Calculated properties

[GGA-PBEsol] YSiTe3, neutral Y vacancy in a sheet, 40-atom cell (remark: doubtful: the moment doesn't fit the electron count, so bands are partly filled on this k-mesh): total spin moment m_s of the cell = 2 Bohr magnetons, highest spin magnetic moment among all atomic sites = 0.142 Bohr magnetons
[GGA-PBEsol] ordered Ga0.125Al0.875N (No. 42), point defect V_N^× (site 2 of 5), 64 atoms per supercell (remark: doubtful: the cell isn't fully relaxed): total spin moment m_s of the cell = 1 Bohr magnetons, highest spin magnetic moment among all atomic sites = 0.078 Bohr magnetons
[r2SCAN+rVV10] akimotoite (MgSiO3) (R-3), Cu substituting for Si, 1 in 8: total spin moment m_s of the cell = 1 Bohr magnetons, highest spin magnetic moment among all atomic sites = 0.563 Bohr magnetons
[r²SCAN] aluminum vanadate (No. 12), point defect Sn_V, 1 in every 6 substituted: total spin moment m_s of the cell = 1.001 Bohr magnetons, highest spin magnetic moment among all atomic sites = 0.628 Bohr magnetons
[WC] RbScFeCl6 (No. 149), point defect Rb_i^×, 27 atoms per supercell: total spin moment m_s of the cell = 11 Bohr magnetons, highest spin magnetic moment among all atomic sites = 3.230 Bohr magnetons
[r²SCAN] BaYF5 (C2/c), Se substituting for F (2-fold site), 1 in 20: total spin moment m_s of the cell = 1 Bohr magnetons, highest spin magnetic moment among all atomic sites = 0.715 Bohr magnetons
[LDA] RbNaPtF6 (No. 149), point defect Na_i^×, 27 atoms per supercell: total spin moment m_s of the cell = 1 Bohr magnetons, highest spin magnetic moment among all atomic sites = 0.206 Bohr magnetons
[GGA-PBEsol] willemite-type zinc germanate, point defect Ga_Ge, 1 in every 6 substituted: total spin moment m_s of the cell = 0.999 Bohr magnetons, highest spin magnetic moment among all atomic sites = 0.193 Bohr magnetons
[AM05] Ruddlesden–Popper Ba3Sn2O7, vanadium-on-Sn substitution, 1 in every 4 substituted: total spin moment m_s of the cell = 1 Bohr magnetons, highest spin magnetic moment among all atomic sites = 0.917 Bohr magnetons
[r2SCAN+rVV10] 2H-zinc sulfide, point defect Pt_Zn, 1 in every 18 substituted: total spin moment m_s of the cell = 2 Bohr magnetons, highest spin magnetic moment among all atomic sites = 0.899 Bohr magnetons
[HSE06+D3(BJ)] In2Ga2SSe3 (No. 156), point defect V_Ga^× (site 2 of 4), 48 atoms per supercell (remark: doubtful): total spin moment m_s of the cell = 0.500 Bohr magnetons, highest spin magnetic moment among all atomic sites = 0.043 Bohr magnetons
[GGA-PBEsol] LiNbO3-type zinc metatitanate (No. 161), point defect Ca_Ti, 1 in every 8 substituted: total spin moment m_s of the cell = 2 Bohr magnetons, highest spin magnetic moment among all atomic sites = 0.135 Bohr magnetons